Calculated properties

DFT-r2SCAN predicts that Ni3Zn (space group I4/mmm) has an average Fermi velocity of 2.646 10⁵ m/s, a spin polarisation of the electronic states near the Fermi level of -65.55 %, an isotropic shear modulus μ (Hill approximation) of 79.88 GPa, an E_VRH of 210.4 GPa, a C11 of 253.2 GPa and a C12 of 153.2 GPa. SCAN gives Bi2PS (space group R-3m) an average Fermi velocity of 8.852 10⁵ m/s. HSEsol gives tetra-auricupride (AuCu) (under uniaxial strain of -0.8% in the [110] direction) (remark: doubtful) an average Fermi velocity of 11.18 10⁵ m/s. DFT-r2SCAN predicts that UAl3 (space group Pm-3m) (+2.25% uniaxial strain along [001], other dimensions held) (remark: not the ground state; doubtful) has an average Fermi velocity of 4.017 10⁵ m/s. r2SCAN-L gives B2 CoGa (under uniaxial strain of +2.4% in the [001] direction) an average Fermi velocity of 2.803 10⁵ m/s, an elastic strain energy of 1.773 meV/atom and a uniaxial stress (tension positive) of 1.082 GPa. DFT-HSE06 gives L12 PtCu3 (+2% equibiaxial strain in (110), other strain components zero) (remark: doubtful) an average Fermi velocity of 8.589 10⁵ m/s. DFT (LDA) predicts that Hf2Sn (space group I4/mmm) (+3% biaxial strain in the (001) plane, other dimensions held) has an average Fermi velocity of 3.310 10⁵ m/s. DFT-r2SCAN gives PtCuO2 (space group R-3m) (remark: doubtful) an average Fermi velocity of 3.337 10⁵ m/s. DFT-HSE06 gives ZnBi2 (space group P-3m1) (strained +5.4% in shear between [1-100] and [0001]) an average Fermi velocity of 8.346 10⁵ m/s. DFT-PBEsol gives L12 Fe3Al (space group Pm-3m) (remark: doubtful) an average Fermi velocity of 2.730 10⁵ m/s. DFT-PBEsol predicts that HfWCSi (space group R3m) has an average Fermi velocity of 3.866 10⁵ m/s. WC gives SrPd2In (space group R-3m) (remark: doubtful) an average Fermi velocity of 6.898 10⁵ m/s. DFT-r2SCAN predicts that AuCuIn2 (space group P-6m2) (remark: doubtful) has an average Fermi velocity of 9.629 10⁵ m/s. OFR2 predicts that HfV2In (space group P4/mmm) (on the lattice of HfZr2In) (remark: doubtful) has an average Fermi velocity of 2.123 10⁵ m/s. DFT-PBEsol gives Ag2CuIn (space group P3m1) (at 4 GPa) an average Fermi velocity of 10.72 10⁵ m/s. GW (G₀W₀@PBEsol) predicts that B2 InP has an average Fermi velocity of 8.751 10⁵ m/s.